We ran TASK on H_i near the o-HfO2(100)/a-SiO2 interface (4.0 Å on the HfO2 (orthorhombic) side of interface 2, bonded to 1 oxygen at charge +1 but to 3 hafnium at charge -1) (remark: one site in one model; the same calculation in HSE06 missed its lab check) and found that its (+1/-1) charge transition level above the VBM of orthorhombic HfO2 is 3.56 eV. We ran r²SCAN on a Ca dopant on an Al site paired with a Si dopant on an Al site in 2H-AlN (q = 0) (remark: such values missed their lab check, which had only other elements) and found that its Al 2p E_B(defective) − E_B(pristine) in the initial-state picture for an atom 2.6 Å from the defect centre is 0.07 eV, its Al 2p E_B(defective) − E_B(pristine) in the initial-state picture for an atom 4.0 Å from the defect centre is 0.25 eV, its initial-state Al 2p core-level binding-energy shift relative to the perfect crystal (single atom 4.1 Å from the defect center, lower value of the 2 inequivalent sites at that distance) is -0.29 eV, its aluminum 2p initial-state chemical shift in binding energy, referenced to the perfect lattice and averaged over the 2 atoms in the higher-valued of 2 distinct sets lying 4.1 Å from the centre of the defect is 0.29 eV, its Al 2p E_B(defective) − E_B(pristine) in the initial-state picture for an atom 4.2 Å from the defect centre is -0.33 eV and its Al 2p E_B(defective) − E_B(pristine) in the initial-state picture for an atom 4.7 Å from the defect centre is 0.11 eV.